Computed values

## melt-quenched amorphous InGaZnO4 (quench rate 270 K/ps), Zn atom (bonded to 4 O; to 5 O without the defect; 2.27 Å from the defect) at an O vacancy holding two H (charge +2; as one H on metal and a hydroxyl; the missing O was bonded to 1 In, 1 Ga and 2 Zn; nearest metals Ga at 1.8 Å, Zn at 2.1 Å, In at 2.3 Å, Zn at 2.5 Å and Zn at 3.3 Å)
LAK on r2SCAN geometries results
remark: such values missed their lab check; a learned potential made the glass
quadrupole coupling C_Q of ⁶⁷Zn: -24.2 MHz